| Crystal | Symmetry | Theory | Result | measured |
|---|---|---|---|---|
| Ir3Co7 | P3m1 | SevenNet-l3i5 (machine-learned potential) | elastic stiffness coefficient c44 88.70 GPa; ν_H 0.317 | - |
| ordered AlP0.5As0.5 | R3m | PET-OMat-S (machine-learned potential) | elastic stiffness coefficient c44 37.72 GPa; ν_H 0.257; Vickers hardness H_V from an empirical formula 6.440 GPa; longitudinal wave velocity of the polycrystalline aggregate 6.603 km s⁻¹; polycrystalline shear wave velocity 3.774 km s⁻¹; Θ_D (elastic) 444.5 K | - |
| ferroelectric LiNbO3 | R3c | DFT-r2SCAN | elastic stiffness coefficient c44 59.28 GPa; ν_H 0.258; longitudinal wave velocity of the polycrystalline aggregate 6.666 km s⁻¹; polycrystalline shear wave velocity 3.807 km s⁻¹; Θ_D (elastic) 573.6 K | C44 = 60 GPa (trigonal, 298 K), Poisson's ratio = 0.25, longitudinal speed of sound = 6.57 km/s (acoustic velocity for backward Brillouin scattering), transverse speed of sound = 3.57 km/s, Debye temperature = 572.2 K (298 K, from elastic constants, Hill average from single-crystal elastic constants, ultrasonic pulse) |
| AlScY2O6 | R-3 | MACE-MPA-0 (machine-learned potential) | elastic stiffness coefficient c44 58.97 GPa; ν_H 0.277; longitudinal wave velocity of the polycrystalline aggregate 7.036 km s⁻¹; polycrystalline shear wave velocity 3.908 km s⁻¹; Θ_D (elastic) 571.0 K | - |
| ordered PbTe0.25Se0.75 | R3m | DFT-r2SCAN | elastic stiffness coefficient c44 15.30 GPa; ν_H 0.295; longitudinal wave velocity of the polycrystalline aggregate 2.649 km s⁻¹; polycrystalline shear wave velocity 1.427 km s⁻¹; Θ_D (elastic) 150.3 K | - |
| GeSi4C | P3m1 | PET-OMat-S (machine-learned potential) | elastic stiffness coefficient c44 56.00 GPa; ν_H 0.250; Vickers hardness H_V from an empirical formula 8.449 GPa; longitudinal wave velocity of the polycrystalline aggregate 7.297 km s⁻¹; polycrystalline shear wave velocity 4.213 km s⁻¹; Θ_D (elastic) 538.5 K | - |
| Al8P4Sb3As | R3m | SevenNet-l3i5 (machine-learned potential) | elastic stiffness coefficient c44 27.23 GPa; highest Gamma-point phonon wavenumber of the calculated cell 375.0 cm-1; mixing energy relative to Al2PAs and Al2PSb in the R3m structure 11.46 meV/atom | - |
| ordered Hg0.2Zn0.8Te | R3m | MACE-MPA-0+D3(BJ) (machine-learned potential) | elastic stiffness coefficient c44 15.51 GPa | - |